Simulation summary

When perovskite BaTiO3 with 2 La for Ba and 2 Ga for Ti in 8 formula units (one quasi-random cell, stress-free, space group Cm) is calculated with DD-PBE0 on r2SCAN+rVV10 geometries (remark: not checked against measurements), the theoretical band gap is 3.61 eV. We ran HSE06 on r2SCAN+rVV10 geometries on the polar Pca2₁ phase of Hf0.5Zr0.5O2 with 6.25 cat.% Al and compensating vacancies on 1.56% of O sites (Hf15Zr15Al2O63 SQS (one configuration), (001) film strained biaxially by +1%, collective polarization reversal, anions crossing the cation planes, Pbcm-mediated) and found that its theoretical band gap (at the transition state) is 4.87 eV. We ran DFT-HSE06 on monoclinic ZrO2, space group P21/c, with Ga on 9.38% and V on 9.38% of cation sites (σ = 0, single SQS configuration, Zr26Ga3V3O64) (remark: not checked against measurements) and found that its theoretical band gap (counting any defect levels) is 3.75 eV. We ran DFT (LDA) on P21/c monoclinic HfO2 in which Se occupies 3.12% of the anion sites (Hf32O62Se2 periodic cell, no epitaxial constraint, relaxed lattice) (remark: not checked against measurements) and found that its theoretical band gap (counting any defect levels) is 2.68 eV.